{"compound": "Hf3V2C2N3", "space_group": "R3m, #160", "method": "DFT-HSE06", "theoretical VBM–CBM gap [eV]": 0.0}
{"compound": "Ga2CrTeO8", "space_group": "Cmmm, #65", "method": "LDA+SOC", "magnetization M [μB per atom]": 0.2}
{"compound": "beryllium mercury sulfide BeHg3S4", "space_group": "R3m, #160", "method": "evGW0@r2SCAN", "theoretical VBM–CBM gap [eV]": 0.9}
{"compound": "TlCrF6", "space_group": "R-3", "method": "DFT-r2SCAN", "theoretical VBM–CBM gap [eV]": 1.7}
{"compound": "C6H8N2O3", "space_group": "C2/c, #15", "system": "under 6 GPa pressure", "method": "r2SCAN+rVV10", "effective mass of electrons [m0]": 2.44}
{"compound": "copper gallium manganese selenide CuGa4MnSe8", "space_group": "R3m, #160", "method": "DFT-HSE06", "mean density of states in a window of roughly ±0.4 eV centred on E_F [states/eV per atom]": 0.137, "spin polarization P close to the Fermi level [%]": 94.93, "maximum local spin moment [μ_B]": 4.290}
{"compound": "CuS2C2O6F6", "space_group": "P-1, #2", "method": "DFT-r2SCAN", "magnetization M [μB per atom]": 0.1}
{"compound": "C10H10At2N2Pd", "space_group": "C2/m, #12", "method": "DFT-HSE06", "theoretical smallest valence-to-conduction band gap at the same k-point [eV]": 2.363}
{"compound": "C8H6I2N2", "space_group": "Pca21", "method": "DFT (LDA)", "hole conductivity effective mass (directional harmonic mean) [m0]": 2.168}
{"compound": "nickel silver oxide NiAg3O6", "space_group": "Cmmm, #65", "method": "CHGNet 0.3.0 (machine-learned potential)", "remark": "doubtful: it relaxed to a cell whose proportions differ from the given one's by over 8%; without LO-TO splitting", "highest-frequency Γ mode without LO–TO splitting [cm^-1]": 582}
{"compound": "IrPtGe2Si2", "space_group": "R-3m, #166", "method": "RPA@r2SCAN", "formation energy per atom [eV atom⁻¹]": -0.3}
{"compound": "PtGe2O4", "space_group": "P2_1/c, #14", "method": "rev-vdW-DF2", "remark": "doubtful: the gap is so narrow that the bands may be inverted", "effective mass of electrons [m0]": 0.43}